Simulation summary

compound & space group & theory & result \\
\hline
SrCa6Rh & C2/c & r²SCAN & electrons per atom (filled shells, Rh 4d) 9.2; band centre from the Fermi level (filled shells, Rh 4d) -2.13 eV \\
As2 C2 Hf3 V1 & P3m1 & r²SCAN & electrons per atom (filled shells, Hf 5d) 3.0; electrons per atom (filled shells, V 3d) 3.8; band centre from the Fermi level (filled shells, V 3d) -2.12 eV; electrons per atom (filled shells, C 2p) 3.4; band centre from the Fermi level (filled shells, C 2p) -3.46 eV; electrons per atom (filled shells, As 4s) 1.5 \\
I1 O6 Pb1 Rh1 & P312 & r²SCAN & electrons per atom (filled shells, Pb 6s) 1.9; band centre from the valence band top (filled shells, Pb 6s) -5.98 eV; electrons per atom (filled shells, Pb 6p) 0.7; band centre from the valence band top (filled shells, Pb 6p) -4.56 eV; electrons per atom (filled shells, Rh 4d) 7.2; band centre from the valence band top (filled shells, Rh 4d) -2.32 eV \\
Co2HfGa & P4/mmm & r²SCAN & electrons per atom (filled shells, Ga 4p) 2.5; band centre from the Fermi level (filled shells, Ga 4p) -3.59 eV \\
Cs1 F6 Ir1 Ni1 & Imma & r2SCAN+U & electrons per atom (filled shells, Cs 5p) 6.0; band centre from the valence band top (filled shells, Cs 5p) -7.44 eV; electrons per atom (filled shells, Ni 3d) 8.1; band centre from the valence band top (filled shells, Ni 3d) -3.12 eV; electrons per atom (filled shells, Ir 5d) 6.9; band centre from the valence band top (filled shells, Ir 5d) -1.91 eV \\
Lu3Ni8Al & P63/mmc & r²SCAN & electrons per atom (filled shells, Lu 5d) 2.4; band centre from the Fermi level (filled shells, Lu 5d) -2.69 eV; electrons per atom (filled shells, Lu 4f) 14; band centre from the Fermi level (filled shells, Lu 4f) -4.53 eV; electrons per atom (filled shells, Ni 3d) 8.8; band centre from the Fermi level (filled shells, Ni 3d) -1.92 eV \\
Ca2Zn2Ge3 & Cmcm & r²SCAN & electrons per atom (filled shells, Zn 3d) 10; band centre from the Fermi level (filled shells, Zn 3d) -8.22 eV; electrons per atom (filled shells, Ge 4s) 1.6; band centre from the Fermi level (filled shells, Ge 4s) -9.18 eV; electrons per atom (filled shells, Ge 4p) 3.7; band centre from the Fermi level (filled shells, Ge 4p) -3.28 eV \\
Cl6 Hg1 W1 & C2/m & r2SCAN+U+rVV10 & electrons per atom (filled shells, Hg 5d) 10; band centre from the valence band top (filled shells, Hg 5d) -6.29 eV; electrons per atom (filled shells, W 5d) 4.3; electrons per atom (filled shells, Cl 3p) 5.4; band centre from the valence band top (filled shells, Cl 3p) -3.34 eV \\
AgCu3Cr4O12 & Im-3 & r2SCAN+U & electrons per atom (filled shells, Ag 4d) 9.8; band centre from the Fermi level (filled shells, Ag 4d) -1.82 eV; electrons per atom (filled shells, Cu 3d) 9.1; band centre from the Fermi level (filled shells, Cu 3d) -4.41 eV; electrons per atom (filled shells, Cr 3d) 4.0; band centre from the Fermi level (filled shells, Cr 3d) -3.17 eV \\
dihafnium sulfide (Hf$_{2}$S) & P-3m1 & r²SCAN & electrons per atom (filled shells, Hf 5d) 3.0; band centre from the Fermi level (filled shells, Hf 5d) -2.68 eV; electrons per atom (filled shells, S 3p) 4.5; band centre from the Fermi level (filled shells, S 3p) -6.28 eV \\
Ba6 In2 N1 & Fm-3m & r²SCAN & electrons per atom (filled shells, N 2p) 4.7; band centre from the Fermi level (filled shells, N 2p) -2.29 eV \\
Ga9 Ge11 Y12 & Amm2 & r²SCAN & electrons per atom (filled shells, Ge 4s) 1.3; band centre from the Fermi level (filled shells, Ge 4s) -8.68 eV; electrons per atom (filled shells, Ge 4p) 2.8; band centre from the Fermi level (filled shells, Ge 4p) -3.09 eV \\
Np1 O4 Rb3 & P2/c & r2SCAN+U & electrons per atom (filled shells, O 2p) 4.9; band centre from the valence band top (filled shells, O 2p) -2.60 eV \\
CeAc2CoO6 & P21/c & r2SCAN+U & electrons per atom (filled shells, Ce 5d) 1.4; band centre from the valence band top (filled shells, Ce 5d) -3.16 eV; electrons per atom (filled shells, Ce 4f) 0.9; band centre from the valence band top (filled shells, Ce 4f) -1.69 eV; electrons per atom (filled shells, Co 3d) 7.1; band centre from the valence band top (filled shells, Co 3d) -2.58 eV \\
B1 Cl15 Th6 & Im-3m & r2SCAN+rVV10 & electrons per atom (filled shells, Cl 3p) 5.3; band centre from the Fermi level (filled shells, Cl 3p) -5.19 eV \\
Al1 Ga1 S3 & P2$_{1}$/m & r2SCAN+rVV10 & electrons per atom (filled shells, Ga 4s) 0.9; band centre from the valence band top (filled shells, Ga 4s) -7.77 eV; electrons per atom (filled shells, Ga 4p) 1.7; electrons per atom (filled shells, Al 3p) 1.6; electrons per atom (filled shells, S 3p) 4.7; band centre from the valence band top (filled shells, S 3p) -2.87 eV \\
Cu1 Ni2 V1 & P4/mmm & r²SCAN & electrons per atom (filled shells, V 3d) 4.0; band centre from the Fermi level (filled shells, V 3d) -2.06 eV; electrons per atom (filled shells, Ni 3d) 8.8; band centre from the Fermi level (filled shells, Ni 3d) -2.03 eV; electrons per atom (filled shells, Cu 3d) 9.8; band centre from the Fermi level (filled shells, Cu 3d) -2.83 eV \\
La5 S1 Sn3 & P6$_{3}$/mcm & r²SCAN & electrons per atom (filled shells, La 5d) 2.0; band centre from the Fermi level (filled shells, La 5d) -2.05 eV; electrons per atom (filled shells, La 4f) 0.1; band centre from the Fermi level (filled shells, La 4f) -1.52 eV; electrons per atom (filled shells, Sn 5s) 1.4; band centre from the Fermi level (filled shells, Sn 5s) -6.89 eV \\
Hg1 I6 In2 K2 & P-1 & r2SCAN+rVV10 & electrons per atom (filled shells, In 5p) 1.7; electrons per atom (filled shells, I 5p) 5.4; band centre from the valence band top (filled shells, I 5p) -1.83 eV \\
Ni(NH$_{2}$SO$_{3}$)$_{2}$·4H$_{2}$O & P-1 & r2SCAN+U+rVV10 & electrons per atom (filled shells, N 2p) 4.3; band centre from the valence band top (filled shells, N 2p) -5.08 eV; electrons per atom (filled shells, H 1s) 0.4; band centre from the valence band top (filled shells, H 1s) -7.29 eV; electrons per atom (filled shells, Ni 3d) 8.2; band centre from the valence band top (filled shells, Ni 3d) -2.11 eV \\
Rh1 S4 V2 & C2/m & r²SCAN & electrons per atom (filled shells, Rh 4d) 7.9; band centre from the Fermi level (filled shells, Rh 4d) -3.20 eV; electrons per atom (filled shells, V 3d) 3.8; band centre from the Fermi level (filled shells, V 3d) -2.26 eV; electrons per atom (filled shells, S 3p) 4.5; band centre from the Fermi level (filled shells, S 3p) -4.37 eV \\
Ba4 In1 Ir3 O12 & C2/m & r²SCAN & electrons per atom (filled shells, Ba 5p) 5.9; band centre from the Fermi level (filled shells, Ba 5p) -12.06 eV; electrons per atom (filled shells, In 5s) 0.5; band centre from the Fermi level (filled shells, In 5s) -7.27 eV; electrons per atom (filled shells, In 5p) 0.7; band centre from the Fermi level (filled shells, In 5p) -5.13 eV \\
Ge4 La2 Pt3 Sc1 & P-4m2 & r²SCAN & electrons per atom (filled shells, La 5d) 2.1; band centre from the Fermi level (filled shells, La 5d) -2.66 eV; electrons per atom (filled shells, La 4f) 0.2; band centre from the Fermi level (filled shells, La 4f) -1.73 eV; electrons per atom (filled shells, Sc 3d) 1.8; band centre from the Fermi level (filled shells, Sc 3d) -1.92 eV \\
N2 O1 Zr2 & Pnma & r²SCAN & electrons per atom (filled shells, Zr 4d) 2.0; band centre from the valence band top (filled shells, Zr 4d) -3.59 eV; electrons per atom (filled shells, O 2p) 4.9; band centre from the valence band top (filled shells, O 2p) -3.86 eV; electrons per atom (filled shells, N 2p) 4.1; band centre from the valence band top (filled shells, N 2p) -2.74 eV \\
Sc6Bi2Sb3Te & C2/m & r2SCAN+rVV10 & electrons per atom (filled shells, Sc 3d) 1.8; band centre from the Fermi level (filled shells, Sc 3d) -2.55 eV; electrons per atom (filled shells, Bi 6s) 1.7; band centre from the Fermi level (filled shells, Bi 6s) -11.29 eV; electrons per atom (filled shells, Bi 6p) 4.0; band centre from the Fermi level (filled shells, Bi 6p) -2.69 eV \\
Ba2YCu5S6 & C2/m & r²SCAN & electrons per atom (filled shells, Ba 5p) 6.0; band centre from the valence band top (filled shells, Ba 5p) -13.28 eV; electrons per atom (filled shells, Y 4d) 1.9; electrons per atom (filled shells, Cu 3d) 9.8; band centre from the valence band top (filled shells, Cu 3d) -2.19 eV; electrons per atom (filled shells, S 3p) 5.1 \\
Bi3 Br4 Gd1 O4 & P4mm & r2SCAN+rVV10 & electrons per atom (filled shells, Bi 6p) 1.4; band centre from the valence band top (filled shells, Bi 6p) -3.61 eV; electrons per atom (filled shells, O 2p) 4.9; band centre from the valence band top (filled shells, O 2p) -2.78 eV; electrons per atom (filled shells, Br 4p) 5.4; band centre from the valence band top (filled shells, Br 4p) -1.55 eV \\
Sc2CuGa3 & Fmmm & r²SCAN & electrons per atom (filled shells, Sc 3d) 1.9; band centre from the Fermi level (filled shells, Sc 3d) -1.92 eV; electrons per atom (filled shells, Cu 3d) 9.7; band centre from the Fermi level (filled shells, Cu 3d) -3.41 eV; electrons per atom (filled shells, Ga 4s) 1.1; band centre from the Fermi level (filled shells, Ga 4s) -7.04 eV \\
ZnMnCr4Te8 & F-43m & r2SCAN+rVV10 & electrons per atom (filled shells, Te 5s) 1.8; band centre from the valence band top (filled shells, Te 5s) -11.62 eV; electrons per atom (filled shells, Te 5p) 4.6; band centre from the valence band top (filled shells, Te 5p) -3.18 eV \\
Li2PuMo2O10 & P-1 & r2SCAN+U & electrons per atom (filled shells, Pu 6d) 1.5; band centre from the valence band top (filled shells, Pu 6d) -3.35 eV; electrons per atom (filled shells, Pu 5f) 4.8; band centre from the valence band top (filled shells, Pu 5f) -1.63 eV; electrons per atom (filled shells, Mo 4d) 3.4; band centre from the valence band top (filled shells, Mo 4d) -3.47 eV \\
C$_{8}$H$_{6}$BrN$_{3}$O$_{2}$ & P-1 & r2SCAN+rVV10 & electrons per atom (filled shells, N 2p) 3.4; band centre from the valence band top (filled shells, N 2p) -5.53 eV; electrons per atom (filled shells, Br 4p) 5.0; band centre from the valence band top (filled shells, Br 4p) -2.60 eV \\
YFeCoGe2 & I-4m2 & r²SCAN & electrons per atom (filled shells, Y 4d) 2.2; band centre from the Fermi level (filled shells, Y 4d) -2.88 eV; electrons per atom (filled shells, Fe 3d) 6.7; band centre from the Fermi level (filled shells, Fe 3d) -3.12 eV; electrons per atom (filled shells, Co 3d) 7.9; band centre from the Fermi level (filled shells, Co 3d) -2.24 eV \\